Calculated properties

* amorphous HfO2 with 6.7 OH per nm², surface O atom (bonded to H and Hf, and to Hf of the adsorbate; donating an H bond to O; 1.4 Å below the adsorbate-free surface's top heavy atom) beside the adsorbed product of the step O-H* + O-HfCl3* → (O)2HfCl2* + HCl (earlier: HfCl4 binds at O-H and loses Cl as HCl), coverage 0.84 per nm²: r2SCAN on r2SCAN+rVV10 geometries (remark: one small patch, and a learned potential made the glass; the product may have lower forms) ground-state q_Bader(O) -1.33 e, final-state partial charge on O from Bader analysis, including the charge of the core hole -0.85 e
* a-Al2O3 with OH coverage of 7.2 nm⁻², surface O atom (bonded to H and Al, and to Ta of the adsorbate; donating an H bond to O; 0.6 Å below the adsorbate-free surface's top heavy atom) beside intact adsorbed Ta(NMe2)5, θ = 0.45 nm⁻²: r2SCAN on r2SCAN+rVV10 geometries (remark: one small patch, and a learned potential made the glass; the surface is metastable, as it has a lower form; partly dissociated, with a bond stretched by over 18%; at best metastable, as a reacted form is lower; a bond of the surface opens) ground-state q_Bader(O) -1.41 e, final-state partial charge on O from Bader analysis, including the charge of the core hole -1.06 e